DFT results

Compound, Case, Functional, Remark, Hf 4f7/2 XPS peak position on a binding-energy scale zeroed at the adsorbate-free surface's vacuum level and calibrated with one measured line [eV]
bare (-111) surface of monoclinic HfO2, "surface Hf atom (bonded to 6 O, and to N of the adsorbate; 0.8 Å below the adsorbate-free surface's top heavy atom; one of 2 alike) beside intact adsorbed Hf(NMe2)4, at a coverage of 0.76/nm²", HSE06 ΔSCF on r2SCAN+rVV10 geometries, "its lab check passed, but had no case like this; its calibration, in a metal, may not carry over; less sure for a transition metal in a compound", 21.32